Formula, Case, Theory, B-F internuclear distance for the bond formed in going from reactants to products [Å], Mayer bond index of the B-F bond that the reaction creates
association complex formed by NbHF4 and BH3 in the gas phase before they exchange ligands to yield NbH2F3 and BH2F, singlet state, ωB97X-D3(BJ), 2.88, 0.00